First-principles data

crystal & case & method & remark & result \\
\hline
a-SiO2 with an OH site density of 4.1 sites/nm² & reaction O-H* + Ru(tmm)(CO)3 → O-Ru(CO)3(tmm·H)* (Ru(tmm)(CO)3 = tricarbonyl(trimethylenemethane)ruthenium) at a full inhibitor layer of (tert-butyl)(dimethylamino)dimethylsilane (bound by SiMe2(tBu)(NMe2) + H* → SiC6H15* + C2H7N; 2.1 per nm²), less one molecule per cell,, supercell area 1.45 nm², p_gas = 10 Pa & transition-state theory on optB88-vdW//r²SCAN+rVV10 & not checked against measurements; from a constrained structure, not a true saddle; one patch of a glass that a learned potential made; the slab has a lower form; with estimated vibrations & Arrhenius activation energy E_a with the adsorbed state as initial state, T = 250 °C 1.08 eV; log10(k/s⁻¹) from the adsorbed state at 250 °C 1.5; log10(k_rev/s⁻¹) at 250 °C 4.3; log10(r_fwd / s⁻¹) per site at 250 °C, reverse reaction neglected -4.5 \\
non-crystalline Si3N4 with 4.3 surface NH2 and 4.3 surface NH per square nanometer & reaction [C5H7O2]* + Ru(tmm)(CO)3 → [C5H7O2]Ru(tmm)(CO)2* + CO (Ru(tmm)(CO)3 = tricarbonyl(trimethylenemethane)ruthenium) at a full inhibitor layer of acetylacetone (enol) (bound by Hacac + NH2* → C5H7O2* + NH3; 3.4 per nm²), supercell area 1.16 nm², p_gas = 10 Pa & transition-state theory on HSE06-D3(BJ)//r²SCAN+rVV10 & not checked against measurements; from a constrained structure, not a true saddle; its edge-sharing tetrahedra may be unusually reactive; one patch of a glass that a learned potential made; the slab has a lower form; with estimated vibrations & Arrhenius activation energy E_a with the adsorbed state as initial state, T = 250 °C 1.95 eV; log10(k/s⁻¹) from the adsorbed state at 250 °C -5.4; log10(k_rev/s⁻¹) at 250 °C 4.5; lg of the reactive collision probability at the surface at 250 °C -19.2 \\
bare tungsten(110) & reaction HfCl4 → HfCl3* + Cl* at a full inhibitor layer of benzotriazole (bound by benzotriazole → C6H5N3*; 2.0 per nm²), supercell area 1.48 nm², p_gas = 10 Pa & transition-state theory on r²SCAN+rVV10 & not checked against measurements; with estimated vibrations & Arrhenius activation energy E_a with the adsorbed state as initial state, T = 250 °C 0.30 eV; log10 of the prefactor of the reaction from the adsorbed state in s⁻¹ at 250 °C 13.1; log10(k/s⁻¹) from the adsorbed state at 250 °C 10.2; log10(k_rev/s⁻¹) at 250 °C 5.0; log10(r_fwd / s⁻¹) per site at 250 °C, reverse reaction neglected 4.1 \\
bare Ru(0001) & reaction Ru(EtCp)(NC4H4) → C11H12NRu* + H* (by C-H scission; Ru(EtCp)(NC4H4) = (ethylcyclopentadienyl)(pyrrolyl)ruthenium), 1.01 nm² cell, gas at 10 Pa & transition-state theory on rev-vdW-DF2//r²SCAN+rVV10 & this method missed its lab check on sticking probabilities; crowded by its periodic images; the adsorbed molecule has a nearly broken bond; with estimated vibrations & Arrhenius activation energy E_a with the adsorbed state as initial state, T = 250 °C 0.73 eV; log10(k/s⁻¹) from the adsorbed state at 250 °C 6.3 \\
a-Al2O3 with an OH site density of 7.2 sites/nm² & reaction O-H* + SiPh(OMe)3 → O-SiPh(OMe)2* + MeOH (SiPh(OMe)3 = trimethoxy(phenyl)silane), supercell area 2.22 nm², p_gas = 10 Pa & transition-state theory on r²SCAN+rVV10 & this method missed its lab check on sticking probabilities; a higher saddle may lie on the way; a lower path may exist; an unconfirmed saddle; one patch of a glass that a learned potential made; the saddle may be that of another motion; the slab has a lower form; with estimated vibrations & Arrhenius activation energy E_a with the adsorbed state as initial state, T = 250 °C 0.35 eV; log10 of the prefactor of the reaction from the adsorbed state in s⁻¹ at 250 °C 13.1; log10(k/s⁻¹) from the adsorbed state at 250 °C 9.7; log10(k_rev/s⁻¹) at 250 °C 9.3; lg of the reactive collision probability at the surface at 250 °C 0.0 \\